Computed values

compound, space group, theory, result
CuGaTeSe, Cc, DFT (r2SCAN), mean separation ⟨d⟩ between selenium and its 4 closest neighbors 2.439 Å; mean separation ⟨d⟩ between tellurium and its 4 closest neighbors 2.596 Å
Y2Se3, C2/m, DFT (r2SCAN), mean separation ⟨d⟩ between selenium and its 4 closest neighbors 2.866 Å
HfCu₃Se₂S₂, Cmm2, DFT (r2SCAN), mean separation ⟨d⟩ between selenium and its 4 closest neighbors 2.511 Å
Be2Zn4S2Te3Se, C2, DFT (r2SCAN), mean separation ⟨d⟩ between selenium and its 4 closest neighbors 2.373 Å; mean separation ⟨d⟩ between tellurium and its 4 closest neighbors 2.567 Å
Cd5STeSe3, P1, hybrid DFT (HSE06), mean separation ⟨d⟩ between selenium and its 4 closest neighbors 2.666 Å
CdZn2Se2S, Cc, hybrid DFT (HSE06), mean separation ⟨d⟩ between selenium and its 4 closest neighbors 2.518 Å; mean separation ⟨d⟩ between sulfur and its 4 closest neighbors 2.448 Å
Cd5STe2Se2, P1, hybrid DFT (HSE06), mean separation ⟨d⟩ between selenium and its 4 closest neighbors 2.672 Å
LiAgIn₂SeS₃, P1, hybrid DFT (HSE06), mean separation ⟨d⟩ between selenium and its 4 closest neighbors 2.604 Å
Ag₂LiAsTe₂Se₂, C2, DFT (r2SCAN), mean separation ⟨d⟩ between selenium and its 4 closest neighbors 2.568 Å; mean separation ⟨d⟩ between tellurium and its 4 closest neighbors 2.714 Å
Y4Te3SeF4, Cm, DFT (r2SCAN), mean separation ⟨d⟩ between selenium and its 4 closest neighbors 2.868 Å; mean separation ⟨d⟩ between tellurium and its 4 closest neighbors 3.028 Å
Cd2Hg2SeSTe2, Pm, DFT (r2SCAN), mean separation ⟨d⟩ between selenium and its 4 closest neighbors 2.695 Å; mean separation ⟨d⟩ between sulfur and its 4 closest neighbors 2.607 Å
Mg₂CdZnSe₄, Cm, DFT (r2SCAN), mean separation ⟨d⟩ between selenium and its 4 closest neighbors 2.567 Å